Computed values

According to DD-RSH-CAM, interstitial S in Cu2SiS3 in Cmc2_1 (remark: further charges may be stable) has a (2−/0) defect level above the top of the valence band of 2.19 eV and a (2−/0) defect level below the bottom of the conduction band of 0.82 eV.
According to DFT-HSE06, the Sc-Y pair (Sc_Zr–Y_Zr) in monoclinic zirconium dioxide in P2_1/c (remark: the host may rearrange around Sc_Zr–Y_Zr(0)) has a (2−/0) defect level above the top of the valence band of 1.28 eV and a (2−/0) defect level below the bottom of the conduction band of 3.92 eV.
According to DD-RSH-CAM, Li on Hg's site in HgCdTe2 in Pmn21 has a (−/0) defect level above the top of the valence band of 0.04 eV and a (−/0) defect level below the bottom of the conduction band of 0.96 eV.
At the r2SCAN+rVV10 with HSE06 band edges level, a H vacancy defect in C4H4CaO6 (calcium tartrate) in C2/c (site 8f at 0.23 0.22 0.89) shows a zero-phonon line (ZPL) for hole capture at q = -1 of 3.70 eV, a reorganization energy for hole capture by the q = -1 defect of 1.03 eV, a ⟨ħω⟩ (h⁺ capture, initial q = -1) of 147 meV, a lower-bound Huang-Rhys factor for capture of a hole by the defect with charge -1 of 7.0, a ΔE_b (classical, nonradiative hole capture, q = -1) of 1.73 eV and a PL band maximum ħω_max for radiative capture of a VBM hole in charge state -1 of 2.67 eV.
According to DFT-r2SCAN, the (011) facet of Ba3MgGeN4 in Pnna (Ba termination above MgN2, from the bulk band edges) has an EA of 0.49 eV.
At the DFT-r2SCAN level, the (001) facet of ZrNbO4 in C2/m (O termination above NbO2, from the bulk band edges) shows an EA of 2.80 eV.
At the DFT-r2SCAN level, a chemically disordered alloy of Ni2Hf0.75Ta0.25Al in Fm-3m shows a mixing enthalpy ΔH_mix of -4.9 meV per atom, a regular-solution interaction parameter of -0.104 eV per shared site, a calculated density of 9.86 g/cm³ and an excess volume relative to Vegard's law of 0.1 %.
According to DFT-HSE06, a P vacancy defect in Sr2ZnP2 in Ibam (remark: further charges may be stable) has a (+/2+) defect level above the top of the valence band of 0.26 eV and a (+/2+) defect level below the bottom of the conduction band of 1.14 eV.
According to r2SCAN+rVV10, Ga2NpF6 in P-3m1 has a ΔH_f of -2.90 eV per atom.
At the DFT-r2SCAN level, the (10-11) facet of CaNi3 in R-3m (a half-occupied layer of Ca termination above Ni) shows a surface energy σ of 1.44 J m-2.
According to DFT-r2SCAN, the (10-11) facet of Sr7CaPt2O12 in R32 (O termination above 2 Sr and, on the other side, Sr termination above O) has an averaged surface energy E_surf of 1.23 J m-2, an energy of filled surface states above the top of the valence band of 0.33 eV, an unoccupied surface-state position below the conduction band edge of 1.44 eV and a directionally averaged mean tensile surface stress f of 0.7 N/m.
At the r2SCAN+rVV10 with HSE06 band edges level, a N substitutional on O in Sn2O3 (tin sesquioxide) in R-3 shows a number of unpaired spins in charge state +1 of 0.00, a number of unpaired spins in charge state 0 of 1 and a number of unpaired spins in charge state -1 of 0.00.
According to DFT-r2SCAN, the (010) facet of La6Ir2O in P2_1/c (La termination above La and Ir) has a scalar surface stress ½ Tr f (positive if tensile) of 0.5 N/m.
According to r2SCAN with HSE06 band edges, an O vacancy defect in orthorhombic perovskite strontium stannate in Pnma (site 4c at 0.49 0.25 0.57) (remark: further charges may be stable) has a number of unpaired spins in charge state +2 of 0.00, a number of unpaired spins in charge state +1 of 1 and a number of unpaired spins in charge state 0 of 0.00.
According to DD-RSH-CAM, interstitial Mg in wolframite-type magnesium molybdate in P2/c (remark: further charges may be stable) has a (+/2+) defect level above the top of the valence band of 3.59 eV, a (+/2+) defect level below the bottom of the conduction band of 1.46 eV, a (0/+) defect level above the top of the valence band of 3.95 eV and a (0/+) defect level below the bottom of the conduction band of 1.10 eV.
At the r2SCAN+rVV10 level, the (102) facet of KPdPS4 in P4_2/mnm (a half-occupied layer of P termination above S, from the bulk band edges) shows an ionization energy of 5.50 eV.
At the DFT-r2SCAN level, the (100) surface of Rh4Zn2AlSn in P4/mmm (ending in Rh2ZnAl over Rh2ZnSn and, on the other side, ending in Rh2ZnSn over Rh2ZnAl) shows an averaged surface energy E_surf of 1.76 J m-2 and a directionally averaged mean tensile surface stress f of 2.9 N/m.
At the r2SCAN with HSE06 band edges level, N on O's site in Ba2Sn3O8 in C2/m (site 4i at 0.09 0 0.4) shows a number of unpaired spins in charge state +3 of 0.00, a number of unpaired spins in charge state +2 of 1, a number of unpaired spins in charge state +1 of 0.00, a number of unpaired spins in charge state 0 of 1 and a number of unpaired spins in charge state -1 of 0.00.
At the RPA+ on HSE06's orbitals level, Ag migration by the interstitial mechanism in GaN (wurtzite, charge +1) (remark: this method missed its lab check) shows a migration energy within the (0 0 1) plane of 0.26 eV.
At the DFT-r2SCAN level, the (0001) facet of MnTa4S8 in P6_3/mmc (4 S termination above 4 Ta) shows a workfunction of 5.97 eV.
At the DFT-r2SCAN level, the (110) facet of U2Co2In in P4/mbm (2 In termination above U) shows a workfunction of 4.05 eV.
At the r2SCAN+U level, a chemically disordered alloy of LaV0.5Y0.5O3 in Pnma shows a volume per atom of 13.7 Å3/atom.
At the DFT-r2SCAN level, the (001) surface of Cr2As in P4/nmm (ending in Cr over As) shows a scalar surface stress ½ Tr f (positive if tensile) of 0.9 N/m.
At the r2SCAN with HSE06 band edges level, interstitial H in Pb5Ti5O14 in P1 (in the growth that favours it most) (remark: further charges may be stable) shows a formation energy E_f of the defect with charge +1 for a Fermi level at the top of the valence band of -0.48 eV, a formation energy E_f of the defect with charge 0 for a Fermi level at the top of the valence band of 0.75 eV and a formation energy E_f of the defect with charge -1 for a Fermi level at the top of the valence band of 2.69 eV.
At the DFT-r2SCAN level, the (001) facet of ZrCuGeP in P4/nmm (P termination above Zr) shows a workfunction of 5.29 eV.
At the r2SCAN+rVV10 level, the (110) surface of K2PdBr4 in P4/mmm (ending in half a plane of K over Br) shows a surface energy σ of 0.33 J m-2.
At the DFT-r2SCAN level, the (10-10) facet of Co2Ni7 in P-31m (a half-occupied layer of Ni termination above CoNi2) shows a workfunction of 4.52 eV.
At the r2SCAN with HSE06 band edges level, a N substitutional on O in insoluble anhydrite (calcium sulphate) (site 8g at 0.17 0.51 0.25, in the growth that favours it most) (remark: further charges may be stable) shows a formation energy E_f of the defect with charge 0 for a Fermi level at the top of the valence band of 3.47 eV and a formation energy E_f of the defect with charge -1 for a Fermi level at the top of the valence band of 6.54 eV.
At the r2SCAN with HSE06 band edges level, a Tm substitutional on Ba in Ba2AlNbO6 (barium aluminum niobate) in Fm-3m (remark: further charges may be stable; 4f levels left out) shows a (0/+) defect level above the top of the valence band of 3.81 eV and a (0/+) defect level below the bottom of the conduction band of 0.68 eV.
At the r2SCAN+rVV10 level, PtS2 (platinum(IV) sulfide) in P2_1/c shows an exfoliation energy of 25.7 meV/Å², an energy cost per atom of exfoliating a layer of 128 meV per atom and an ionization potential of the 2D sheet of 5.89 eV.
At the DFT-r2SCAN level, the (010) facet of SrIrSi2 in Cmcm (a half-occupied layer of Sr termination above Ir) shows a workfunction of 2.30 eV.
At the DFT-r2SCAN level, the (110) facet of Cu3Au-type Mg3In (a half-occupied layer of MgIn termination above 2 Mg) shows a surface energy σ of 0.71 J m-2.